{"formula": "In2GeSe", "sg": "I-42d, no. 122", "xc": "r2SCAN", "remark": "no self-trapped carrier was found", "EST (hole) [eV]": 0.00}
{"formula": "Y3BiRu4O14", "sg": "R-3m, no. 166", "xc": "r2SCAN", "K0 [GPa]": 201}